DFT results

According to HSE06 on r2SCAN+rVV10 geometries, polar orthorhombic Hf₀.₅Zr₀.₅O₂ (space group 29) with a cation-site Ce fraction of 6.25% ((111) film at -3% biaxial strain, one quasi-random Hf15Zr15Ce2O64 cell, uniform polarization reversal with oxygen crossing the cation planes, through Pbcm) has a theoretical energy band gap (at the transition state) of 4.0 eV.

At the PBEsol ΔSCF on r2SCAN geometries level, the (Hᵢ–Hᵢ) defect complex in c-BN (charge 0, atom: B with 2 H at 1.09 to 1.44 Å and 3 N at 1.54 Å, 1.1 Å from the defect) (remark: such values missed their lab check, which had only other elements) shows a B 1s XPS chemical shift relative to the defect-free host of -1.42 eV.